Computed values

formula; system; theory; remark; result
reaction Rh(acac)3* → Rh(acac)2* + acac* on Al/Rh-terminated RhAl(110); acac: acetylacetonate; optB88-vdW//rev-vdW-DF2; this method puts whole depositions too far uphill; ΔrE for separately adsorbed species -2.17 eV
Si(001)-(2×1):H with one Ge atom in the nearest like top-layer position not directly bonded to the reaction site, which is itself not part of the H coverage; reaction Cl* + H* → HCl(g) (recombinative desorption) at neighbouring atoms of two dimers in one row (Si-Cl and Si-H), 2.36 nm² cell; rev-vdW-DF2//r2SCAN+rVV10; not checked against measurements; "reaction energy including product desorption 3.10 eV; ΔE(ads. products), pre-desorption reaction energy 2.83 eV; energy cost of desorbing the gaseous product from the surface 0.27 eV"
clean C54-TiSi2(001); "reaction C4H7O* → C3H7* + CO* at a full inhibitor layer of butanal (bound by butanal → C4H7O* + H*; 3.8 per nm²), 1.57 nm² cell"; r2SCAN+rVV10; "this method missed its lab check on layers' densities and losses; the products may lie far above their lowest places; the slab has a lower form"; heat of reaction at the DFT energy level (ΔE), to adsorbed products 1.34 eV
the reaction NH2N* → NH2* + N* on Ru(10-15); -; optB88-vdW//rev-vdW-DF2; not checked against measurements; ΔrE for separately adsorbed species -2.07 eV
splitting of SiH2OCH3* into CH3O* and SiH2* on the silicon-terminated (021) face of ZrSi2 (c the shortest axis, b the longest); -; rev-vdW-DF2; not checked against measurements; ΔrE for separately adsorbed species -0.43 eV
reaction MoCp(CO)* → Mo(Cp)* + CO* on Mo(110); -; optB88-vdW//rev-vdW-DF2; "this method puts whole depositions too far uphill; close to its periodic image, so may depend on the cell's size"; ΔrE for separately adsorbed species 0.50 eV
CH3C(C)CH3(a) → CH3C(C)CH2(a) + H(a) on the Ir(111) facet; -; r2SCAN+rVV10//rev-vdW-DF2; not checked against measurements; ΔrE for separately adsorbed species -0.07 eV
bare Cu(111); "reaction MoO2Cl2 → MoO2Cl* + Cl* at a full inhibitor layer of butanethiol (bound by BuSH → C4H9S* + ½ H2; 6.1 per nm²), less one molecule per cell,, 1.48 nm² cell"; optB88-vdW//r2SCAN+rVV10; "not checked against measurements; the inhibitors move aside, over an unknown barrier"; ΔE_rxn (separated reactants → adsorbed products) -0.86 eV